Within rev-vdW-DF2 on r2SCAN+rVV10 geometries, the reaction Si-O + NH3 → Si-NH2 + H-O of one molecule with one Si-O bond in SiO2 (amorphous) (a single typical 1.63 Å bond between the attacked Si (bound to 4 O) and the leaving O (bound to 2 Si, bond angle 126°)) (remark: barely checked against measurements; a learned potential made the glass; other bonds change too; probably about 0.2 eV too low, to judge by coupled cluster on molecules; includes the molecule's move from another atom, where it may react more easily) is found to have a transition-state energy above the molecule's lowest state beside the bond of 1.72 eV.